compound	symmetry	system	theory	result
orthorhombic NiIrGeSi	Pmn21	-	WC	density of states within about 0.2 eV of the Fermi level 0.178 states/eV per atom
orthorhombic MoZrP2	Imm2	uniaxial [001] strain of +1.5%	PBEsol	density of states within about 0.2 eV of the Fermi level 0.298 states/eV per atom; energy relative to the unstrained cell 1.936 meV/atom; uniaxial stress, positive in tension 2.657 GPa
TaPbSe2	P-6m2	-2% uniaxial strain along [11-20]	PBE	density of states within about 0.2 eV of the Fermi level 0.397 states/eV per atom; mean Fermi velocity 5.082 10⁵ m/s; uniaxial stress, positive in tension -2.417 GPa
ZrSi4CGe4	R3m	at 3 GPa	rSCAN	density of states within about 0.2 eV of the Fermi level 0.499 states/eV per atom